First-principles data

Gd₃InS₆ (space group Pnnm, orthorhombic); r2SCAN meta-GGA; shear modulus 40 GPa; Young's modulus 104 GPa
Ca₂Zr₃O₈ (space group C2/m, monoclinic); r²SCAN0; calculated band gap 6.6 eV
AuCu3-type ScGa₃; BEEF-vdW; magnetic moment 0.0 μB/atom
(0 0 1)-oriented Ta₂WCo₂Au₂ surface (space group I4/mmm, tetragonal); r2SCAN meta-GGA; surface energy 1.1 J/m2